r²SCAN gives HfTi4Rh5 [P4/mmm] an occupation n_5d per Hf atom of 2.9, a Hf 5d-band center vs. E$_F$ (occupied states) of -2.69 eV, an occupation n_3d per Ti atom of 2.7, a Ti 3d-band center vs. E$_F$ (occupied states) of -2.95 eV, an occupation n_4d per Rh atom of 8.3 and a Rh 4d-band center vs. E$_F$ (occupied states) of -3.61 eV.

r²SCAN gives Ta$_3$ZrB$_4$ [#25] an occupation n_4d per Zr atom of 3.0, a Zr 4d-band center vs. E$_F$ (occupied states) of -2.43 eV, an occupation n_5d per Ta atom of 3.9, a Ta 5d-band center vs. E$_F$ (occupied states) of -2.89 eV, an occupation n_2p per B atom of 2.5 and a B 2p-band center vs. E$_F$ (occupied states) of -4.17 eV.

r²SCAN gives PdNi$_5$ [#65] an occupation n_3d per Ni atom of 8.8, a Ni 3d-band center vs. E$_F$ (occupied states) of -2.27 eV, an occupation n_4d per Pd atom of 9.3 and a Pd 4d-band center vs. E$_F$ (occupied states) of -3.77 eV.

r²SCAN predicts that Y2Au4ZnSi3 [P-4m2] has an occupation n_3p per Si atom of 3.3 and a Si 3p-band center vs. E$_F$ (occupied states) of -3.89 eV.